Crystal & System & Theory & Si(central)–O(leaving) bond length [angstrom] \\
\hline
the intermediate in the aqueous cleavage of the Si-O bond of Si(OH)2F-OSi(OH)3 (a cluster model of SiO2) by HF2⁻ & 6 further explicit waters, etchant at 1 mol/L, associative path; at this point: adduct & B3LYP-D4/C-PCM & 1.650 \\